Relaxed structures from a DFT study of Ru at the coherent interface of Cu(111) with two sheets of h-BN

They can include metastable forms and reference structures, such as a clean host or a free molecule. Learned potentials proposed many of the starting structures, and made any amorphous part.

A slab (B24Cu84N24Ru, net moment 2 μB), relaxed in r2SCAN+rVV10 with the first 36 atoms held:
133
Lattice="7.5523 4.3603 0 -7.5523 4.3603 0 0 0 31.69" pbc="T T F"
B -1.234 2.165 9.799
B 1.283 2.165 9.799
N -2.493 2.891 9.792
N 0.024 2.891 9.792
N 2.542 2.891 9.792
B -5.011 4.345 9.799
B -2.493 4.345 9.799
B 0.024 4.345 9.799
B 2.542 4.345 9.799
B 5.059 4.345 9.799
N -6.269 5.071 9.792
N -3.752 5.072 9.792
N -1.234 5.072 9.792
N 1.283 5.072 9.792
N 3.801 5.072 9.792
N 6.318 5.072 9.792
B -3.752 6.525 9.799
B -1.234 6.525 9.799
B 1.283 6.525 9.799
B 3.801 6.525 9.799
N -2.493 7.251 9.792
N 0.024 7.252 9.792
N 2.542 7.252 9.792
B 0.024 8.705 9.799
Cu -2.493 2.891 12.914
Cu 0.024 2.891 12.914
Cu 2.542 2.891 12.914
Cu -6.269 5.071 12.914
Cu -3.752 5.072 12.914
Cu -1.234 5.072 12.914
Cu 1.283 5.072 12.914
Cu 3.801 5.072 12.914
Cu 6.318 5.072 12.914
Cu -2.493 7.251 12.914
Cu 0.024 7.252 12.914
Cu 2.542 7.252 12.914
Ru -3.757 3.621 4.735
B -1.233 0.712 6.51
N -1.221 2.157 6.504
N 1.283 2.168 6.508
B -2.482 2.885 6.494
B 0.025 2.89 6.51
B 2.541 2.897 6.51
N 0.022 4.344 6.508
N 2.537 4.348 6.508
N 5.059 4.348 6.508
B -6.282 5.079 6.525
B -3.755 5.089 6.494
B -1.227 5.079 6.524
B 1.276 5.072 6.51
B 3.798 5.062 6.524
N -3.754 6.544 6.504
N -1.24 6.528 6.508
N 1.265 6.518 6.504
B 0.019 7.25 6.51
B 2.526 7.246 6.494
B -2.497 7.258 6.51
N 0.022 8.704 6.508
N -5.022 4.352 6.579
N -2.487 4.351 6.578
N 3.798 6.516 6.578
Cu -1.234 2.165 14.948
Cu 1.283 2.165 14.948
Cu -5.011 4.345 14.948
Cu -2.493 4.345 14.948
Cu 0.024 4.345 14.948
Cu 2.542 4.345 14.948
Cu 5.059 4.345 14.948
Cu -3.752 6.525 14.948
Cu -1.234 6.525 14.948
Cu 1.283 6.525 14.948
Cu 3.8 6.525 14.948
Cu 0.024 8.705 14.948
Cu -2.488 1.441 16.999
Cu 0.03 1.441 16.999
Cu -6.264 3.621 16.999
Cu -3.746 3.621 16.999
Cu -1.229 3.621 16.999
Cu 1.288 3.621 16.999
Cu 3.806 3.621 16.999
Cu -5.005 5.801 16.999
Cu -2.488 5.801 16.999
Cu 0.03 5.801 16.999
Cu 2.547 5.801 16.999
Cu -1.229 7.982 16.999
Cu -1.231 0.713 19.056
Cu -5.007 2.894 19.056
Cu -2.489 2.894 19.056
Cu 0.028 2.894 19.056
Cu 2.545 2.894 19.056
Cu -6.266 5.074 19.056
Cu -3.748 5.074 19.056
Cu -1.231 5.074 19.056
Cu 1.287 5.074 19.056
Cu 3.804 5.074 19.056
Cu -2.489 7.254 19.056
Cu 0.028 7.254 19.056
Cu -3.748 2.167 21.113
Cu -1.231 2.167 21.113
Cu 1.287 2.167 21.113
Cu -7.524 4.347 21.113
Cu -5.007 4.347 21.113
Cu -2.489 4.347 21.113
Cu 0.028 4.347 21.113
Cu 2.545 4.347 21.113
Cu 5.063 4.347 21.113
Cu -3.748 6.527 21.113
Cu -1.231 6.527 21.113
Cu 1.287 6.527 21.113
Cu -2.484 1.443 23.164
Cu 0.033 1.443 23.165
Cu -6.26 3.623 23.164
Cu -3.743 3.623 23.164
Cu -1.225 3.623 23.164
Cu 1.292 3.623 23.165
Cu 3.809 3.623 23.164
Cu -5.002 5.804 23.164
Cu -2.484 5.804 23.164
Cu 0.033 5.804 23.164
Cu 2.551 5.804 23.164
Cu -1.225 7.984 23.165
Cu -1.226 0.716 25.203
Cu -5.002 2.896 25.203
Cu -2.485 2.896 25.203
Cu 0.033 2.896 25.203
Cu 2.55 2.896 25.203
Cu -6.261 5.076 25.203
Cu -3.744 5.076 25.203
Cu -1.226 5.076 25.203
Cu 1.291 5.076 25.203
Cu 3.809 5.076 25.203
Cu -2.485 7.257 25.203
Cu 0.033 7.257 25.203

A slab (B24Cu84N24Ru, net moment 2 μB), relaxed in r2SCAN+rVV10 with the first 36 atoms held:
133
Lattice="7.5523 4.3603 0 -7.5523 4.3603 0 0 0 31.69" pbc="T T F"
B -1.234 2.165 9.799
B 1.283 2.165 9.799
N -2.493 2.891 9.792
N 0.024 2.891 9.792
N 2.542 2.891 9.792
B -5.011 4.345 9.799
B -2.493 4.345 9.799
B 0.024 4.345 9.799
B 2.542 4.345 9.799
B 5.059 4.345 9.799
N -6.269 5.071 9.792
N -3.752 5.072 9.792
N -1.234 5.072 9.792
N 1.283 5.072 9.792
N 3.801 5.072 9.792
N 6.318 5.072 9.792
B -3.752 6.525 9.799
B -1.234 6.525 9.799
B 1.283 6.525 9.799
B 3.801 6.525 9.799
N -2.493 7.251 9.792
N 0.024 7.252 9.792
N 2.542 7.252 9.792
B 0.024 8.705 9.799
Cu -2.493 2.891 12.914
Cu 0.024 2.891 12.914
Cu 2.542 2.891 12.914
Cu -6.269 5.071 12.914
Cu -3.752 5.072 12.914
Cu -1.234 5.072 12.914
Cu 1.283 5.072 12.914
Cu 3.801 5.072 12.914
Cu 6.318 5.072 12.914
Cu -2.493 7.251 12.914
Cu 0.024 7.252 12.914
Cu 2.542 7.252 12.914
Ru 0.023 1.435 4.733
B -2.505 2.893 6.523
B 0.022 2.903 6.493
B 2.55 2.893 6.523
N -4.997 4.332 6.503
N -2.493 4.342 6.507
N 2.537 4.342 6.507
N 5.042 4.332 6.503
N 0.023 4.358 6.503
B -6.258 5.059 6.493
B -3.751 5.064 6.509
B -1.235 5.072 6.508
B 1.28 5.072 6.509
B 3.796 5.064 6.508
B 6.302 5.059 6.493
N -3.754 6.518 6.506
N -1.239 6.522 6.506
N 1.284 6.522 6.506
N 3.799 6.518 6.506
B -2.499 7.246 6.508
B 0.023 7.236 6.523
B 2.544 7.246 6.508
N -1.245 2.165 6.577
N 1.29 2.165 6.577
N 0.022 8.69 6.577
Cu -1.234 2.165 14.948
Cu 1.283 2.165 14.948
Cu -5.011 4.345 14.948
Cu -2.493 4.345 14.948
Cu 0.024 4.345 14.948
Cu 2.542 4.345 14.948
Cu 5.059 4.345 14.948
Cu -3.752 6.525 14.948
Cu -1.234 6.525 14.948
Cu 1.283 6.525 14.948
Cu 3.8 6.525 14.948
Cu 0.024 8.705 14.948
Cu -2.488 1.441 16.999
Cu 0.03 1.441 16.999
Cu -6.264 3.621 16.999
Cu -3.747 3.621 16.999
Cu -1.229 3.621 16.999
Cu 1.288 3.621 16.999
Cu 3.806 3.621 16.999
Cu -5.005 5.802 16.999
Cu -2.488 5.802 16.999
Cu 0.03 5.802 16.999
Cu 2.547 5.802 16.999
Cu -1.229 7.982 16.999
Cu -1.231 0.713 19.056
Cu -5.007 2.894 19.056
Cu -2.489 2.894 19.056
Cu 0.028 2.894 19.056
Cu 2.545 2.894 19.056
Cu -6.266 5.074 19.056
Cu -3.748 5.074 19.056
Cu -1.231 5.074 19.056
Cu 1.287 5.074 19.056
Cu 3.804 5.074 19.056
Cu -2.49 7.254 19.056
Cu 0.028 7.254 19.056
Cu -3.748 2.167 21.113
Cu -1.231 2.167 21.113
Cu 1.287 2.167 21.113
Cu -7.524 4.347 21.113
Cu -5.007 4.347 21.113
Cu -2.489 4.347 21.113
Cu 0.028 4.347 21.113
Cu 2.545 4.347 21.113
Cu 5.063 4.347 21.113
Cu -3.748 6.527 21.113
Cu -1.231 6.527 21.113
Cu 1.287 6.527 21.113
Cu -2.484 1.443 23.164
Cu 0.033 1.443 23.164
Cu -6.26 3.623 23.164
Cu -3.743 3.623 23.164
Cu -1.225 3.623 23.164
Cu 1.292 3.623 23.164
Cu 3.809 3.623 23.164
Cu -5.002 5.804 23.164
Cu -2.484 5.804 23.164
Cu 0.033 5.804 23.164
Cu 2.551 5.804 23.164
Cu -1.225 7.984 23.164
Cu -1.226 0.716 25.203
Cu -5.002 2.896 25.203
Cu -2.485 2.896 25.203
Cu 0.033 2.896 25.203
Cu 2.55 2.896 25.203
Cu -6.261 5.076 25.203
Cu -3.744 5.076 25.203
Cu -1.226 5.076 25.203
Cu 1.291 5.076 25.203
Cu 3.809 5.076 25.203
Cu -2.485 7.257 25.203
Cu 0.032 7.257 25.203
